We ran DFT-LDA on monoclinic Al3Rh2Ti in Pm, no. 6 and found that its formation energy is -0.66 eV/atom.
When orthorhombic Ir2Ti in Cmmm, no. 65 is calculated with r2SCAN+rVV10, the calculated band gap is 0.00 eV.
When InSb-I (+4.5% (111) biaxial strain, out-of-plane dimension fixed) is calculated with r2SCAN meta-GGA, the energy relative to the unstrained cell is 41.54 meV/atom and the mean in-plane stress, positive in tension is 3.808 GPa.
When orthorhombic NbAsS in Immm, no. 71 is calculated with r2SCAN meta-GGA, the volume is 17.6 Å³/atom.
When rhombohedral AlZnCuBa in R3m, no. 160 is calculated with HSE03 (remark: without LO-TO splitting), the highest zone-center phonon frequency is 289 cm-1.
We ran PET-MAD-S 1.6 (machine-learned potential) on cubic SnNi in P2_13, no. 198 and found that its lowest optical phonon at the zone centre (negative if imaginary) is 77.47 cm⁻¹.
We ran MS-PBEl on ScCdGaAl in Pmmm (on the lattice of ScZnGaAl) and found that its density of states within about 0.2 eV of the Fermi level is 0.289 states/eV per atom and its mean Fermi velocity is 8.013 10⁵ m/s.
When Ga3AlAs2Sb2 in Pmm2 is calculated with r2SCAN meta-GGA (remark: without LO-TO splitting), the highest zone-center phonon frequency is 355 cm-1.
When tetragonal MoNbN in P4/nmm, no. 129 (under biaxial strain of -1% in the (001) plane) is calculated with vdW-DF3-opt2, the density of states within about 0.2 eV of the Fermi level is 0.292 states/eV per atom, the energy relative to the unstrained cell is 5.402 meV/atom and the mean in-plane stress, positive in tension is -6.873 GPa.
We ran B3LYP on InPO4 in F-43m and found that its calculated smallest direct gap is 5.230 eV, its shear modulus (Hill average) is 13.59 GPa, its Young's modulus (Hill average) is 38.92 GPa, its elastic constant C11 is 104.9 GPa, its elastic constant C12 is 91.56 GPa and its elastic constant C44 is 21.76 GPa.
When rhombohedral GaHf2O in R3m, no. 160 is calculated with r2SCAN meta-GGA, the formation energy is -1.42 eV/atom.
When monoclinic Y6CN2O3 in C2/m, no. 12 is calculated with HSE06 hybrid DFT, the formation energy is -2.29 eV/atom.